Computed values

- InGaZnO4 with an amorphous structure, O atom (bonded to 1 In and 2 Ga; 3.64 Å from the defect) at an O vacancy (charge +2; the missing O was bonded to 1 In, 2 Ga and 1 Zn; nearest metals Ga at 2.3 Å, In at 2.4 Å, Ga at 2.5 Å, Ga at 2.8 Å and Zn at 2.9 Å): r2SCAN (remark: such values missed their lab check; a learned potential made the glass) quadrupole coupling C_Q of ¹⁷O 5.08 MHz, field-gradient asymmetry η 0.50
- OH-terminated amorphous SiO2 (4.1 OH nm⁻²), reaction O-H* + Ru(tmm)(CO)3 → O-Ru(CO)3(tmm·H)* (Ru(tmm)(CO)3 = tricarbonyl(trimethylenemethane)ruthenium) at a full inhibitor layer of acetic acid (bound by AcOH + OH* → C2H3O2* + H2O; 3.4 per nm²), less one molecule per cell,, cell footprint 1.45 nm², gas pressure set to 10 Pa: transition-state theory on HSE06-D3(BJ)//r2SCAN+rVV10 (remark: not checked against measurements; one patch of a glass that a learned potential made; the product can fall back, so it assumes a further step that takes 1 s; the slab has a lower form; with estimated vibrations) log10 of the net rate per site in s⁻¹, ignoring competing reactions (150 °C) -11.0, log10 of the net rate per site in s⁻¹, ignoring competing reactions (250 °C) -11.6, log10 of the net rate per site in s⁻¹, ignoring competing reactions (350 °C) -12.0